Calculated properties

crystal; space group; case; functional; result
Mg₂Cd₂Zn₂SeS₅; No. 1; -; r2SCAN; E_f -1.13 eV/atom
Rb4SSe; P4/mmm; +1% biaxial strain in the (001) plane; r2SCAN; "E_strain 0.765 meV per atom; average of the two in-plane principal stresses (tension taken as positive) 0.296 GPa"